- GeAs2 (Pbam, no. 55), vacant arsenic site (Va(As)): the study of a defect in HSE06 (with r2SCAN+rVV10's lattice and size correction) HSE06-calculated depth of the deepest arsenic vacancy defect level, measured from the nearer of the VBM and CBM 0.65 eV, depth of the defect donor level from the conduction band edge (HSE06 hybrid functional) 1.07 eV
- SrAg2Ga(1 1 0) (Pnma, no. 62): r2SCAN surface energy σ 0.73 J/m^2
- Ag2CdSiTeS3 (Cm, no. 8), cobalt incorporated on the silicon sublattice (Co(Si)): the study of a defect (r2SCAN, against HSE06's band edges) energy of formation of the defect with the Fermi energy at the gap centre, in the growth limit that favours it 0.74 eV
- AgCu2PS4 (Pmn21): the study of doping limits (r2SCAN, against HSE06's band edges) n-type doping limit (E_CBM − E_F) 1.47 eV
- HfZr3N2 (Amm2, no. 38), slab: large: r2SCAN (remark: −3.17 eV and −3.51 eV on other faces) r2SCAN-calculated fluorine adsorption energy ΔE_F -3.594 eV
- Ag40ScSb7S32 (Cm): r2SCANh computed E_gap 1.49 eV
- TiWO4 (P2/m, no. 10), neutral vacant titanium site (Va(Ti)), Ti-rich: r2SCAN+U E_f 5.69 eV
- GdVO4 (I41/a): r2SCAN net magnetization 0.00 μB/atom
- K2PdF5 (Cmcm, no. 63): r2SCAN+rVV10 E_form -2.35 eV per atom
- KCo2In9 (P6/mmm, no. 191): r2SCAN+rVV10 bulk modulus B_0 57 GPa
- NbSeS (P-3m1, no. 164): r2SCAN+rVV10 sliding energy barrier 1.85 meV/Å², sliding barrier ΔE_slide (larger value if there are two inequivalent gaps) 2.78 meV/Å²
- β-LiAsSe2(0 1 0): RPBE (remark: relaxed again to a volume 13% larger than its try's) RPBE ΔE_ads(*H) 0.84 eV
- HoIn7Sb24S48 (Cm, no. 8): HSE06+D3 (remark: 4f moments left out) net magnetization 0.00 μB/atom
- Sc2Ge2O7 (P21/m, no. 11): r2SCAN+rVV10 bulk modulus B_0 116 GPa
- NaMg30AlO32(1 0 0) (P4/mmm, no. 123): r2SCAN surface energy σ 1.03 J/m^2
- SrLa3Ru (Pm-3m, no. 221): r2SCAN D_calc 5.38 g/cm3, signed distance to the hull of all other phases (positive above) 65 meV/atom, atomisation energy per atom 4.13 eV per atom, DOS at E_F 0.80 per eV per atom